Computed values

an extra K atom in amorphous Ru46W28N26, relaxed from the largest voids, mean over sites; r²SCAN (remark: not checked against measurements; a learned potential made the glass); incorporation energy with respect to bulk K 1.20 eV
C1 W2 in P-31m, trigonal, Ta replacing W; RPBE on r2SCAN geometries (remark: not checked against measurements); solution energy of Ta relative to bulk Ta and bulk W -1.04 eV